DFT results

- La2GeBr2, 2D sheet, +2.4% equibiaxial in-plane strain: HSE06@PBE theoretical electronic band gap 0.96 eV
- monoclinic VTiHf2O8 [#3]: PBEsol cell volume per atom 12.4 Å^3/atom
- tetragonal Ni3Pt3Fe2 [#99], under biaxial strain of -2% in the (001) plane: PBEsol cell volume per atom 12.4 Å^3/atom
- RbLiTa2O6 [Amm2]: WC (remark: doubtful: it includes the strain energy of another functional's geometry) ΔE_f -2.64 eV per atom
- hexagonal Al2NP [#187]: LDA directional harmonic mean hole mass ⟨1/m_h*⟩⁻¹ 1.244 m₀
- tetragonal RuSrO3 [#140], ε = +2.4% along [110], all other strain components zero: LDA (remark: doubtful) E_strain 5.352 meV per atom
- trigonal Cd2MgO3 [#164]: PBE length of lattice vector a 3.242 Å, c lattice constant 8.112 Å, D_calc 6.681 g/cc, nearest-neighbor distance averaged over all atoms 2.276 Å, minimum distance from Cd to its nearest neighbors 2.360 Å, distance from Cd to its farthest first-shell neighbor 2.386 Å
- rhombohedral ordered GeTe0.5Se0.5 [#160], under biaxial strain of -1% in the (0001) plane: PBEsol directional harmonic mean hole mass ⟨1/m_h*⟩⁻¹ 1.264 m₀, E_strain 1.764 meV per atom, average in-plane normal stress (+ tensile, − compressive) -1.108 GPa
- orthorhombic FeLaO3 [#74]: LDA magnetization M 0.51 Bohr magnetons per atom [experiment: FeLaO3 (orthorhombic perovskite, Pnma): saturation moment per atom = 0.0088 μB (single crystal, in a saturating field, weak ferromagnetic moment of canted antiferromagnet)]
- Cu2Al3 [P-3m1], +1.6% biaxial strain in the (0001) plane: PET-OMat-S (machine-learned potential) (remark: without LO-TO splitting) highest-frequency Γ mode without LO–TO splitting 349 cm^-1
- monoclinic ordered PdNiSi0.5Ge1.5 [#6]: PBE ΔE_f -0.39 eV per atom
- Sc2Se2Te, 2D sheet, -1.5% equibiaxial in-plane strain: BLYP (remark: doubtful) VBM depth below vacuum 5.17 eV